Calculations on the hafnium titanium selenide HfTi2Se in Cmcm, #63 with HISS yield a density of states within about 0.2 eV of the Fermi energy of 0.333 states/eV per atom.
With r²SCAN, we obtain for the (1 0 0) face of lanthanum nickel aluminum germanide La2NiAl4Ge2 in I4/mmm, #139 (8.5 Å slab) a density of states within about 0.2 eV of the Fermi energy of 0.457 states/eV per atom.
With HSE06+D3(BJ), we obtain for a two-dimensional (2D) nanosheet of SnSb3Te6 in Cm, #8 (layer count 1) a density of states within about 0.2 eV of the Fermi energy of 0.304 states/eV per atom.
Calculations on the (0 0 1) face of Sr2Au intermetallic in Pnnm, #58 (11.2 Å slab) with r²SCAN yield a density of states within about 0.2 eV of the Fermi energy of 0.597 states/eV per atom.